DFT results

Formula; Case; Functional; Remark; Incorporation energy of ½Cl2 into the O vacancy (initial charge 0, final charge +1, Fermi energy at the CBM, negative if exothermic) [eV]; Incorporation energy of ½Cl2 into the O vacancy (initial charge +2, final charge +1, Fermi energy at the CBM, negative if exothermic) [eV]
single Cl-for-O substitution in amorphous-phase InGaZnO4; at an O site originally bonded to Ga at 1.83 Å, In at 2.11 Å, In at 2.18 Å, In at 2.27 Å; HISS; "a learned potential made the glass; not checked against measurements; one site in one model; a lower form of another sort isn't counted"; -0.64; -1.95